DFT results

substitution of C2H2N3⁻ for H2O in aqueous [Co(H2O)6]³⁺ to form [Co(C2H3N3)(OH)(H2O)4]²⁺, ligand, in any protonation state: 1,2,4-triazole by ωB97M-V/C-PCM//B3LYP-D4 with no outer waters (remark: the same calculation in ωB97M-V/SMD missed its lab check) => log10 of the binding constant at 25 °C 38.8
ligand exchange reaction [Mn(NH3)4(H2O)2]²⁺ + NH3 → [Mn(NH3)5(H2O)]²⁺ + H2O in water by ωB97M-V/SMD//B3LYP-D4 with 12 explicit outer waters (remark: this method missed its lab check; the method's mean absolute error on like measurements is 1.8 log units) => log10 of the binding constant at 25 °C 0.4, standard Gibbs energy of reaction at 25 °C -2.4 kJ/mol
complex formation step NH3 + [Cr(NH3)4(H2O)2]³⁺ ⇌ [Cr(NH3)5(H2O)]³⁺ + H2O in aqueous medium by r²SCAN-D4/SMD//B3LYP-D4 with no outer waters (remark: the same calculation in ωB97M-V/SMD missed its lab check; the method's mean absolute error on like measurements is 8.8 log units) => log10 of the binding constant at 25 °C 5.9
aqueous complex formation ([Pd(H2O)4]^2+ + C2H4NO2^- = [Pd(C2H4NO2)(H2O)2]^+ + 2 H2O), ligand, in any protonation state: glycinate by PBE0-D3(BJ)/SMD//B3LYP-D4 with no outer waters (remark: the same calculation in ωB97M-V/SMD missed its lab check; the method's mean absolute error on like measurements is 8.8 log units; a structure keeps a stray imaginary mode) => log10 of the binding constant at 25 °C 30.0
complex formation in water (SO4²⁻ + [Co(H2O)6]³⁺ ⇌ [Co(SO4)(H2O)5]⁺ + H2O), ligand, in any protonation state: sulfate by PBE0-D3(BJ)/SMD//B3LYP-D4 with no outer waters (remark: the same calculation in ωB97M-V/SMD missed its lab check; the method's mean absolute error on like measurements is 8.8 log units) => log10 of the binding constant at 25 °C 21.7
substitution of NO3⁻ for H2O in aqueous [Cr(H2O)6]³⁺ to form [Cr(NO3)(H2O)5]²⁺, ligand, in any protonation state: nitrate by LC-ωPBE-D3(BJ)/SMD//B3LYP-D4 with no outer waters (remark: the same calculation in ωB97M-V/SMD missed its lab check; the method's mean absolute error on like measurements is 8.8 log units) => log10 of the binding constant at 25 °C 3.3
the aqueous equilibrium [Mn(H2O)6]²⁺ + SO4²⁻ ⇌ [Mn(SO4)(H2O)5] + H2O, ligand, in any protonation state: sulfate by ωB97M-V/SMD//B3LYP-D4 with no outer waters (remark: this method missed its lab check; the method's mean absolute error on like measurements is 8.1 log units) => log10 of the binding constant at 25 °C 9.8, standard Gibbs energy of reaction at 25 °C -56.2 kJ/mol
solution-phase equilibrium C2H3O2⁻ + [Cu(H2O)6]²⁺ ⇌ [Cu(C2H3O2)(H2O)5]⁺ + H2O (solvent: water), ligand, in any protonation state: acetate by ωB97M-V/SMD//B3LYP-D4 with no outer waters (remark: this method missed its lab check; the method's mean absolute error on like measurements is 8.1 log units) => log10 of the binding constant at 25 °C 10.2, standard Gibbs energy of reaction at 25 °C -58.3 kJ/mol
C6H4NO2⁻ binding to [In(H2O)6]³⁺ in water to give [In(C6H4NO2)(H2O)4]²⁺ with release of 2 H2O, ligand, in any protonation state: picolinate by DLPNO-CCSD(T)/CBS//B3LYP-D4 plus ωB97M-V/SMD solvation with no outer waters (remark: the same calculation in ωB97M-V/SMD missed its lab check; the method's mean absolute error on like measurements is 9.5 log units) => log10 of the binding constant at 25 °C 18.6
reaction [Pb(H2O)6]²⁺ + HPO4²⁻ ⇌ [Pb(HPO4)(H2O)3] + 3 H2O in aqueous solution, ligand, in any protonation state: phosphate by PBE0-D3(BJ)/SMD//B3LYP-D4 with 12 explicit outer waters (remark: the same calculation in ωB97M-V/SMD missed its lab check; the method's mean absolute error on like measurements is 2.2 log units) => log10 of the binding constant at 25 °C 6.5
the aqueous equilibrium [ZrF(H2O)7]³⁺ + F⁻ ⇌ [ZrF2(H2O)6]²⁺ + H2O by ωB97M-V/SMD//B3LYP-D4 with 12 explicit outer waters (remark: this method missed its lab check; the method's mean absolute error on like measurements is 1.8 log units) => log10 of the binding constant at 25 °C 8.8, standard Gibbs energy of reaction at 25 °C -50.2 kJ/mol
substitution of NO2⁻ for H2O in aqueous [Al(H2O)6]³⁺ to form [Al(NO2)(H2O)5]²⁺, ligand, in any protonation state: nitrite by ωB97M-V/SMD//B3LYP-D4 with 12 explicit outer waters plus a DLPNO-CCSD(T) correction found without them (remark: the same calculation in ωB97M-V/SMD missed its lab check; the method's mean absolute error on like measurements is 2.3 log units) => log10 of the binding constant at 25 °C 2.5